Simulation summary

[harmonic transition-state theory on RPBE//rev-vdW-DF2] the reaction Ti(N(CH3)2)Cl* → TiCl* + N(CH3)2* on Si-terminated C54-TiSi2(111): log10(k_f/s⁻¹) at 200 °C = 12.3, log10(k_f/s⁻¹) at 300 °C = 12.5, log10(k_f/s⁻¹) at 400 °C = 12.6, log10 k_b (s⁻¹ per site, unit coverages) at 300 °C = 13.1
[r2SCAN molecular dynamics] Si3N4, recoiling N atom, β-Si3N4 structure, off the threefold axes, bonded to 3 Si, 182-atom cell at 0 K, kicked along [-0.28 -0.4 0.68 1], 27° from pointing at a bonded neighbour, on a line that passes 0.5 Å from the N atom 2.8 Å ahead (remark: not checked against measurements; from the kinematics of one head-on collision with a free atom): kinematic threshold energy E_th of incident H ions for any lasting lattice damage = 104 eV, kinematic threshold energy E_th of incident He ions for any lasting lattice damage = 37.6 eV, kinematic threshold energy E_th of incident B ions for any lasting lattice damage = 26.4 eV, kinematic threshold energy E_th of incident F ions for any lasting lattice damage = 26.6 eV, kinematic threshold energy E_th of incident Ar ions for any lasting lattice damage = 33.8 eV, kinematic threshold energy E_th of incident As ions for any lasting lattice damage = 49.0 eV
[RPBE//rev-vdW-DF2] Pt(CH3)2(CO)2(ads) → Pt(CH2)(CH3)(CO)2(ads) + H(ads) on Si-terminated PtSi(011) (axes b < a < c) (remark: this method puts whole depositions too far uphill): reaction energy relative to isolated adsorbed species, without coadsorbate interactions = -0.79 eV
[a collision-limit estimate on r2SCAN-D4//PBE0-D3(BJ)] gas-phase reaction TiMe4 → TiMe3 + Me (remark: not checked against measurements): log₁₀ of the upper-bound high-pressure-limit rate coefficient in s⁻¹ at 200 °C = -10.3, log₁₀ of the upper-bound high-pressure-limit rate coefficient in s⁻¹ at 300 °C = -5.3, log₁₀ of the upper-bound high-pressure-limit rate coefficient in s⁻¹ at 400 °C = -1.7
[HSE06 on r2SCAN geometries] gallium-doped 4H-SiC (P6_3mc) containing 3.0×10²¹ cm⁻³ of substitutional Ga_C (6.25% of that sublattice), dopants: neutral and periodic, site: hexagonal, neighbors: 4 Si, lattice: undoped r2SCAN, site symmetry: 3m, SOC: off (remark: not checked against measurements; another form is close in energy, and other methods may prefer it; the valence band edge is ill-defined): calculated mean energy of the second-lowest minority-spin impurity band in the gap (above the valence band edge) = 1.11 eV, calculated bottom of the second-lowest minority-spin impurity band in the gap (above the valence band edge) = 0.56 eV, calculated top of the second-lowest minority-spin impurity band in the gap (above the valence band edge) = 2.96 eV, filling of the second-lowest minority-spin impurity band in the gap = 89 %, share on Ga of the second-lowest minority-spin impurity band in the gap = 32 %, 2nd-lowest minority-spin in-gap IB weight on Ga's neighbors = 27 %
[r2SCAN+rVV10 on rescaled rev-vdW-DF2 geometries] As in place of one Ni atom 0.7 Å below the Si-terminated NiSi2(111) surface, As relaxes off the site (remark: the same calculation in rev-vdW-DF2 missed its lab check on pure metals): substitution energy of As for Ni (As referenced to gas-phase AsH3 minus 3/2 H2, Ni to ferromagnetic bulk Ni) = 0.66 eV, ΔE_seg (this site minus the equivalent site at 3.8 Å depth) = -3.59 eV
[ωB97M-V//PBE0-D3(BJ)] gaseous Rh(Me-amd)(C2H4)2, Me-amd: N,N'-dimethylacetamidinato: spin multiplicity of the lowest-energy spin state = 1
[PBEsol + Landauer transport] Mo at the symmetric Σ9 (221)[1-10] tilt GB in Cu (fcc), substitutional (Cu replaced), solute loading 1.3 atoms per nm² (remark: the same calculation in r2SCAN missed its lab check on pure metals' clean boundaries; what a magnetic solute adds depends strongly on the functional; the functionals differ on the solute's moment; may not be converged; its magnetic state is unsure): AR_↑ = 1.12 fΩ m², RA of the spin-down channel alone = 1.12 fΩ m²
[GGA-PBEsol] Σ7 (321)[-111] symmetric tilt grain boundary in rock-salt TiN (remark: not checked against measurements): ideal work of separation = 3.08 J/m^2
[r2SCAN+rVV10 on r2SCAN geometries] lead(II) telluride (space group Fm-3m), (110) cleavage, stepped cleavage surface, 6.54 Å × 9.24 Å surface cell (remark: not checked against measurements): Griffith work of fracture after relaxation (both fracture surfaces together, lowest-energy structure identified by r2SCAN) = 0.876 J/m^2
[r2SCAN+rVV10 on rev-vdW-DF2 geometries] bare wurtzite ZnO(10-10), ordered monolayer of the phosphonic acid C8H19O3P (R-PO(OH)2 → RPO3H* + H*, R = octyl, H* on a surface anion), grafting density 2.98 molecules/nm², 1 per simulation cell (remark: not checked against measurements): ΔE_rxn per molecule (vs uncoated surface + gas, negative if favourable) = -4.05 eV
[ωB97M-V//ωB97X-D3(BJ)] gas-phase dissociation CoCl2(NCMe) → CoCl2 + MeCN, NCMe: acetonitrile (remark: not checked against measurements): bond dissociation energy (BDE) at 0 K = 0.85 eV